When tetragonal Ni₂LuGe₂ (I4/mmm) is calculated with TASK (remark: not checked against measurements), the product ρλ of resistivity and mean free path (constant mean free path, along a) is 12.1 ×10⁻¹⁶ Ω m², the product ρλ of resistivity and mean free path (constant mean free path, along c) is 8.80 ×10⁻¹⁶ Ω m² and the product ρλ of resistivity and mean free path (constant mean free path, averaged over directions) is 10.8 ×10⁻¹⁶ Ω m².

When the initial uptake of bis(ethylcyclopentadienyl)ruthenium after the inhibitor benzaldehyde (100 Pa; a full layer wherever it stays) on bare Ru(0001) versus amorphous Si3N4 with 4.3 NH2 and 4.3 NH per nm² (precursor at 10 Pa) is calculated with transition-state theory on rev-vdW-DF2//r2SCAN+rVV10 (no better than guessing on published processes) (remark: this method missed its lab check on sticking probabilities; first steps on ideal surfaces, not a film's selectivity; one patch of a glass that a learned potential made; the slab has a lower form; this approach missed its lab check on selectivity; uptake on Ru(0001) is rough; uptake on Si3N4 is rough), the log10 of the uptake rate on Ru(0001) over that on Si3N4 (150 °C) is 6.5, the log10 of the uptake rate on Ru(0001) over that on Si3N4 (250 °C) is 5.2 and the log10 of the uptake rate on Ru(0001) over that on Si3N4 (350 °C) is 4.4.

We ran DFT-r2SCAN on Al at the coincidence interface of Rh(111) with Al-terminated α-Al2O3(0001) (one solute atom per 0.75 nm², matched at 3:1 surface cells, rotated by 30°, Al2O3 strained by -2.2% and -2.2%) (remark: not checked against measurements; an idealized interface, with no sites tried inside the Al2O3; the cell's two interfaces act on each other across the thin layer; the host has moments that may be an artifact) and found that its free-surface segregation energy from a substitutional site in bulk Rh (negative if bound) (solute on the Rh fracture surface) is -0.32 eV.

When a substitutional nitrogen impurity (N_O) in an amorphous oxide of In and Ga in the atomic ratio 1:2 (in place of an O atom that had two Ga neighbors at 1.94 and 1.97 Å and one In neighbor at 2.19 Å) is calculated with DFT-HSE06 (remark: a learned potential made the glass; not checked against measurements, and a related check on crystals missed; one site in one model), the transition level above valence band (+1/-1) is 1.98 eV.